First-principles data

- Pt substituting for Mo in free-standing monolayer 2H-MoS$_{2}$: rev-vdW-DF2 (remark: such values missed their lab check) (0/−1) defect level above the top of the valence band 1.35 eV, (0/−1) defect level below the bottom of the conduction band 0.38 eV
- rutile titania (P4$_{2}$/mnm), Os on the Ti site, M$_{tot}$ = 2 μ_B at q = +2, M$_{tot}$ = 3 μ_B at q = +1: DFT-r2SCAN (remark: depends on the cell's size; this method missed its lab check) (+2/+1) defect level above the top of the valence band 0.84 eV, (+2/+1) defect level below the bottom of the conduction band 1.38 eV
- CuAu-I ordered InGaAs2 (P-4m2), Pd on Ga's site, an ordered alloy, in its lowest form at each charge: DD-r2SCAN (remark: the spin is unsure; not checked against measurements) (0/−1) defect level above the top of the valence band 0.39 eV, pressure coefficient of the energy separation from the VBM up to the (0/-1) level 0 meV/GPa, pressure derivative of the (0/-1) level depth below the conduction-band minimum 100 meV/GPa
- MgZnSe2 (P-4m2), W on Mg's site, an ordered alloy: DD-RSH-CAM (remark: spin-orbit coupling matters here, and is left out; less sure for a partly filled d or f shell) (+2/+1) defect level above the top of the valence band 1.73 eV, (+2/+1) defect level below the bottom of the conduction band 2.02 eV, (+1/0) defect level above the top of the valence band 2.50 eV, (+1/0) defect level below the bottom of the conduction band 1.25 eV, (0/−1) defect level above the top of the valence band 3.48 eV, (0/−1) defect level below the bottom of the conduction band 0.28 eV
- beta-silicon carbide, Cu on the Si site, M$_{tot}$ = 2 μ_B at q = +1, M$_{tot}$ = 3 μ_B at q = 0: DFT-r2SCAN (remark: the spin is unsure; this method missed its lab check) (+1/0) defect level above the top of the valence band 0.06 eV, (+1/0) defect level below the bottom of the conduction band 1.66 eV
- zinc-blende GaP (F-43m), Ta on Ga's site, net spin 2 μB at charge 0 and 1 μB at charge -1: HISS (remark: the spin is unsure; one charge would lose its carrier to a band; this method missed its lab check) (0/−1) defect level above the top of the valence band 2.54 eV, (0/−1) defect level below the bottom of the conduction band 0.00 eV
- diamond cubic silicon (Fd$\bar{3}$m), pair made of Te at a substitutional site and Te at a substitutional site, most stable geometry for each charge state: DD-r2SCAN (+2/+1) defect level above the top of the valence band 0.72 eV, pressure coefficient of the energy separation from the VBM up to the (+2/+1) level -10 meV/GPa, pressure derivative of the (+2/+1) level depth below the conduction-band minimum -7 meV/GPa
- BiSbTe3 (P2/m), Ca on Bi's site, an ordered alloy: DD-RSH-CAM + a hydrogenic model with r2SCAN's band mass (remark: an unsure finite-size correction; spin-orbit coupling matters here, and is left out; this method missed its lab check) (0/−1) defect level above the top of the valence band 0.00 eV, (0/−1) defect level below the bottom of the conduction band 0.47 eV
- γ-InSe (R3m), Bi on Se's site, on the 3a site with 3 In neighbours at a mean 2.65 Å: DFT-HSE06 (remark: may be too deep; spin-orbit coupling matters here, and is left out; not checked against measurements) (0/−1) defect level above the top of the valence band 0.22 eV, (0/−1) defect level below the bottom of the conduction band 0.93 eV
- wurtzite aluminum nitride (P6$_{3}$mc), pair made of Mg on the Al site and Ca on the Al site, most stable geometry for each charge state: DD-r2SCAN (remark: the spin is unsure; its two charges lie on unlike sites or axes; not checked against measurements) (+1/0) defect level above the top of the valence band 0.90 eV, pressure coefficient of the energy separation from the VBM up to the (+1/0) level -1 meV/GPa, pressure derivative of the (+1/0) level depth below the conduction-band minimum 44 meV/GPa
- β-silicon nitride (P6$_{3}$/m), Tc on the Si site, net spin moment: 0 μB for charge -3, 1 μB for charge -4, metastable defect configuration for charge -4: HISS (remark: one charge is never the lowest (negative U); an unsure charge correction; this method missed its lab check) (−3/−4) defect level above the top of the valence band 6.32 eV, (−3/−4) defect level below the bottom of the conduction band 0.31 eV
- an extra Sb atom in organosilicate glass (SiCOH) with one methyl group to three Si, mean over cells' lowest sites: DFT-r2SCAN (remark: not checked against measurements; the glass is a bond-switching model) (+2/+1) defect level above the top of the valence band 0.56 eV, (+1/0) defect level above the top of the valence band 2.42 eV, (0/−1) defect level above the top of the valence band 4.87 eV
- monoclinic IGZO (P2/m), pair made of the H interstitial and N on the O site, ordered cation arrangement, at the O site with 2 Ga and 2 Zn nearest neighbours, mean distance 2.03 Å, net magnetization 1 μB in charge state +3 and 0 μB in charge state +2, metastable structure in charge state +2: HISS (remark: one charge is never the lowest (negative U); the pair isn't bound at some charges; this method missed its lab check) (+3/+2) defect level above the top of the valence band 1.56 eV, (+3/+2) defect level below the bottom of the conduction band 2.49 eV
- added Zr atom in a-SiN:H (H content 20 at.%), mean over the most stable site of each cell: HSE06 on r2SCAN geometries (remark: not checked against measurements; the glass is a bond-switching model) (+4/+2) defect level above the top of the valence band 0.85 eV
- zinc blende ZnSe, Au interstitial: HSE06 + a hydrogenic model with r2SCAN's band mass (remark: a lower state may be missing; spin-orbit coupling matters here, and is left out; less sure for a partly filled d or f shell; the host's gap may be too narrow; this method missed its lab check) (+1/0) defect level above the top of the valence band 2.40 eV, (+1/0) defect level below the bottom of the conduction band 0.02 eV
- monoclinic ordered In$_{0.125}$Al$_{0.875}$N (Cm), Nb on the Al site, ordered-alloy cell, site 4b, N coordination number 4, mean interatomic distance to these N atoms 1.90 Å: G0W0 from r2SCAN + r2SCAN relaxation energies (remark: less sure for a partly filled d or f shell; the host's gap may be too narrow; not converged with the cell's size; not checked against measurements) (+2/+1) defect level above the top of the valence band 2.82 eV
- YAG (Y3Al5O12) (Ia-3d), N on O's site: r2SCAN with HSE06 band edges (remark: an unsure finite-size correction; the host's gap may be too narrow; this method missed its lab check) (+4/+3) defect level above the top of the valence band 1.39 eV, (+4/+3) defect level below the bottom of the conduction band 4.87 eV
- luzonite Ga$_{0.75}$Al$_{0.25}$As (P$\bar{4}$3m), Ta interstitial, alloy with ordered site occupancies: G0W0 from r2SCAN + r2SCAN relaxation energies (remark: a lower state may be missing; spin-orbit coupling matters here, and is left out; less sure for a partly filled d or f shell; a charge may not be stable; not converged with the cell's size; not checked against measurements) (0/−1) defect level above the top of the valence band 1.74 eV
- substitutional Ni–Se vacancy complex, with Ni at the W site, in freestanding monolayer 2H-WSe$_{2}$: rev-vdW-DF2 (remark: such values missed their lab check) (−1/−2) defect level above the top of the valence band 2.10 eV, (−1/−2) defect level below the bottom of the conduction band -0.50 eV, ε(-1/-2) − E$_{vac}$ -3.21 eV
- rutile germanium oxide (P4$_{2}$/mnm), Co on the Ge site, net spin moment: 0 μB for charge -1, 1 μB for charge -2, metastable defect configuration for charge -2: DFT-HSE06 (remark: a lower electronic state was found) (−1/−2) defect level above the top of the valence band 3.77 eV, (−1/−2) defect level below the bottom of the conduction band 0.01 eV
- beta-Ga2O3 (C2/m), Ca on Ga's site next to a vacancy of O, on the O site with 3 Ga neighbours at a mean 1.91 Å and the Ga site with 6 O neighbours at a mean 2.00 Å, net spin 0 μB at charge +1 and 1 μB at charge 0: DFT-r2SCAN (remark: one charge is never the lowest (negative U); this method missed its lab check) (+1/0) defect level above the top of the valence band 2.55 eV, (+1/0) defect level below the bottom of the conduction band 0.47 eV
- cubic diamond (carbon), pair made of O at a substitutional site and Be at a substitutional site, M$_{tot}$ = 0 μ_B at q = 0, M$_{tot}$ = 1 μ_B at q = -1: DD-r2SCAN (0/−1) defect level above the top of the valence band 2.23 eV, (0/−1) defect level below the bottom of the conduction band 3.35 eV
- hexagonal La2O3 (P-3m1), Be on La's site: DD-RSH-CAM (remark: r2SCAN misplaces the host's 4f levels; the host's gap may be too wide; this method missed its lab check) (+3/+2) defect level above the top of the valence band 1.48 eV, (+3/+2) defect level below the bottom of the conduction band 4.75 eV, (+2/+1) defect level above the top of the valence band 1.73 eV, (+2/+1) defect level below the bottom of the conduction band 4.50 eV, (+1/−1) defect level above the top of the valence band 2.18 eV, (+1/−1) defect level below the bottom of the conduction band 4.05 eV
- tetragonal ordered AlSb$_{0.5}$As$_{0.5}$ (P$\bar{4}$m2), F on the As site, alloy with ordered site occupancies: r2SCAN+rVV10 with HSE06 band edges (remark: spin-orbit coupling matters here, and is left out) (+2/0) defect level above the top of the valence band 0.36 eV, (+2/0) defect level below the bottom of the conduction band 0.98 eV
- α-aluminium oxide, pair made of an O vacancy and N on the O site, net spin moment: 0 μB for charge +3, 1 μB for charge +2, metastable defect configuration for charge +3: DFT-HSE06 (+3/+2) defect level above the top of the valence band 0.83 eV, (+3/+2) defect level below the bottom of the conduction band 7.29 eV
- additional antimony atom in the amorphous La$_{2}$O$_{3}$ matrix, mean over the most stable site of each cell: DD-PBE0 on r2SCAN geometries (remark: not checked against measurements; a learned potential made the glass; this method may prefer other sites) (+3/+1) defect level above the top of the valence band 3.29 eV, (+1/−1) defect level above the top of the valence band 3.32 eV
- ferroelectric orthorhombic hafnium dioxide, C on the O site, at the O site with 4 Hf neighbors (average distance 2.18 Å), spin moment 0 μB in the +6 charge state and 1 μB in the +5 charge state, with the +6 charge state in a metastable structure: HISS (remark: it has rearranged away from the named sites; one charge is never the lowest (negative U); an unsure charge correction; a lower structure may be missing; this method missed its lab check) (+6/+5) defect level above the top of the valence band 2.42 eV, (+6/+5) defect level below the bottom of the conduction band 4.55 eV
- Zn4SeS3 (P-43m), C on Zn's site, an ordered alloy: DFT-HSE06 (remark: the host's gap may be too narrow) (+2/+1) defect level above the top of the valence band 0.98 eV, (+2/+1) defect level below the bottom of the conduction band 2.06 eV, (+1/−1) defect level above the top of the valence band 1.75 eV, (+1/−1) defect level below the bottom of the conduction band 1.29 eV, (−1/−2) defect level above the top of the valence band 2.56 eV, (−1/−2) defect level below the bottom of the conduction band 0.47 eV
- MgO (Fm-3m), Ti on Mg's site next to a vacancy of O, in its lowest form at each charge: DFT-r2SCAN (remark: not checked against measurements) (0/−1) defect level above the top of the valence band 5.40 eV, pressure coefficient of the energy separation from the VBM up to the (0/-1) level 24 meV/GPa, pressure derivative of the (0/-1) level depth below the conduction-band minimum 37 meV/GPa
- cristobalite-like GeSe2 (I-42d), Li on Ge's site: DD-RSH-CAM (remark: a charge may not be stable) (+1/0) defect level above the top of the valence band 0.95 eV, (+1/0) defect level below the bottom of the conduction band 1.91 eV, (0/−1) defect level above the top of the valence band 1.03 eV, (0/−1) defect level below the bottom of the conduction band 1.82 eV
- cubic ordered Ga$_{0.25}$Al$_{0.75}$P (P$\bar{4}$3m), Fe on the Al site, alloy with ordered site occupancies: r2SCAN with HSE06 band edges (remark: less sure for a partly filled d or f shell; this method missed its lab check) (0/−1) defect level above the top of the valence band 1.35 eV, (0/−1) defect level below the bottom of the conduction band 0.95 eV
- an extra Pt atom in hydrogenated amorphous silicon nitride (SiN:H) with 20% H, mean over cells' lowest sites: DD-PBE0 on r2SCAN geometries (remark: not checked against measurements; the glass is a bond-switching model; charge or spin leaves the guest in some cells; this method may prefer other sites) (+2/0) defect level above the top of the valence band 1.57 eV